First-principles data

With PBEsol, we obtain for a 2D PbSnSeTe sheet with the SnS prototype structure, Sn and Te on the upper face and Pb and Se on the lower face (structural relaxation initialized in a polar state) (remark: not checked against measurements; it has no polar well) a lattice parameter (armchair) of 4.402 angstrom, a lattice parameter in the zigzag direction of 4.401 angstrom, a distance between the top and bottom atomic planes of 3.01 angstrom, an off-center displacement of the metal ions along the armchair axis of -0.002 angstrom and a V(top vacuum) − V(bottom vacuum) of -0.403 V.